Simulation summary

formula & space group & case & experimental value & method & lattice thermal conductivity κ$_L$ in the c direction at 300 K from the phonon BTE with the r2SCAN functional [W m-1 K-1] \\
\hline
NaInSn$_2$ & P2$_1$2$_1$2$_1$, orthorhombic & temperature: 300 & - & r2SCAN+rVV10 & 0.81 \\
half-Heusler hafnium nickel stannide & F$\bar{4}$3m, cubic & temperature: 300 & thermal conductivity 6.7 W/(m K) (half-Heusler, 298 K) & r2SCAN & 19.05 \\